DFT results

Task: estimate the DFT (r2SCAN) result for W2NiLa2Sr2O12 (R-3m, rhombohedral) (under 20 GPa pressure).
Answer: volumetric strain -10.69 %

Task: estimate the DFT (r2SCAN) result for ZnS (P63mc) (at 2.5 GPa).
Answer: volumetric strain -2.978 %

Task: estimate the hybrid DFT (HSE06) result for lutetium silver molybdenum oxide (LuAgMo2O8) (P-3m1, trigonal) (under 20 GPa pressure).
Answer: volumetric strain -20.51 %

Q: What does DFT (r2SCAN) give for strontium magnesium indium germanide (SrMg2InGe) (I4mm, tetragonal) (under 3 GPa pressure)?
A: The volumetric strain is -5.666 %.

Q: What does DFT (r2SCAN) give for rubidium platinum arsenide (Rb4PtAs2) (R-3m, rhombohedral) (under 1.5 GPa pressure)?
A: The volumetric strain is -7.598 %.

Q: What does DFT (r2SCAN) give for titanium tantalum niobium nitride (TiTaNbN3) (P3m1, trigonal) (under 6 GPa pressure)?
A: The volumetric strain is -1.806 %.

Task: estimate the DFT (r2SCAN) result for the La-Pd-Tl compound La2Pd2Tl (P4/mbm, tetragonal) (under 1.5 GPa pressure).
Answer: volumetric strain -1.911 %

Task: estimate the DFT (r2SCAN) result for Cr3Mo3Si2 (R-3) (at 5 GPa).
Answer: volumetric strain -1.809 %

Q: What does hybrid DFT (HSE06) give for bismuth fluoride (BiF3) (P63/mmc, hexagonal) (under 2.5 GPa pressure)?
A: The volumetric strain is -1.884 %.

Q: What does DFT (r2SCAN) give for the Ti-Ru-Fe compound Ti4RuFe3 (I4/mmm, tetragonal) (under 2 GPa pressure)?
A: The volumetric strain is -0.932 %.

Task: estimate the DFT (r2SCAN) result for Y5LiIn4 (P4/mmm) (at 2 GPa).
Answer: volumetric strain -3.384 %

Task: estimate the DFT (r2SCAN) result for barium nickel silver silicide (Ba2NiAg3Si2) (P3m1, trigonal) (under 4 GPa pressure).
Answer: volumetric strain -6.033 %

Q: What does hybrid DFT (HSE06) give for KCN (R3m, rhombohedral) (under 10 GPa pressure)?
A: The volumetric strain is -24.98 %.

Task: estimate the hybrid DFT (HSE06) result for VTaP2O10 (P4mm, tetragonal) (under 4 GPa pressure).
Answer: volumetric strain -4.659 %

Q: What does rVV10 give for C12H36Br2P4Tc (I-42m, tetragonal) (under 2 GPa pressure)?
A: The volumetric strain is -9.841 %.

Q: What does DFT (r2SCAN) give for the Pt-Au-Sn compound Pt3AuSn8 (R-3, rhombohedral) (under 3 GPa pressure)?
A: The volumetric strain is -2.978 %.

Q: What does DFT (PBEsol) give for manganese sulfide (Mn2S3) (R-3c, rhombohedral) (under 6 GPa pressure)?
A: The volumetric strain is -5.370 %.

Q: What does HSE06+D3 give for B2Cl3I3 (P-6, hexagonal) (under 0.5 GPa pressure)?
A: The volumetric strain is -10.84 %.

Task: estimate the hybrid DFT (HSE06) result for tetragonal perovskite SnSrO3 (under 6 GPa pressure).
Answer: volumetric strain -3.384 %

Task: estimate the DFT (r2SCAN) result for nickel aluminum silicide (Ni9Al2Si) (P4/mmm, tetragonal) (under 6 GPa pressure).
Answer: volumetric strain -2.607 %

Q: What does DFT (r2SCAN) give for lead mercury zinc telluride (PbHgZnTe3) (I4mm, tetragonal) (under 2 GPa pressure)?
A: The volumetric strain is -3.894 %.

Q: What does DFT (r2SCAN) give for Zr5Ge3 (P63/mcm) (at 3 GPa)?
A: The volumetric strain is -2.212 %.

Task: estimate the hybrid DFT (HSE06) result for LiRhSe2 (P-3m1) (at 8 GPa).
Answer: volumetric strain -10.10 %

Task: estimate the DFT (r2SCAN) result for the Mg-Pt-Zn-In compound Mg2Pt2ZnIn (P-4m2, tetragonal) (under 8 GPa pressure).
Answer: volumetric strain -7.096 %

Q: What does DFT (r2SCAN) give for Mo3Si4C7 (R3m, rhombohedral) (under 5 GPa pressure)?
A: The volumetric strain is -2.101 %.

Task: estimate the DFT (r2SCAN) result for the Co-Ni-Cu-Al compound CoNiCuAl2 (P3m1, trigonal) (under 3 GPa pressure).
Answer: volumetric strain -1.892 %

Q: What does DFT (r2SCAN) give for yttrium nickel zinc germanide (Y2Ni3ZnGe4) (P-4m2, tetragonal) (under 12 GPa pressure)?
A: The volumetric strain is -7.830 %.

Task: estimate the r²SCAN+D3(BJ) result for MgSn3O4 (P4mm) (at 0.5 GPa).
Answer: volumetric strain -2.006 %

Task: estimate the DFT (r2SCAN) result for the Ta-Pd compound Ta4Pd (I4/m, tetragonal) (under 5 GPa pressure).
Answer: volumetric strain -2.288 %

Task: estimate the DFT (r2SCAN) result for gallium aluminum phosphide (Ga4AlP5) (I-4m2, tetragonal) (under 3 GPa pressure).
Answer: volumetric strain -3.117 %

Task: estimate the r²SCAN+D3(BJ) result for MgCu2F12 (P-4m2) (at 2 GPa).
Answer: volumetric strain -4.959 %

Task: estimate the DFT (r2SCAN) result for the Mg-La compound MgLa2 (I4/mmm, tetragonal) (under 6 GPa pressure).
Answer: volumetric strain -15.51 %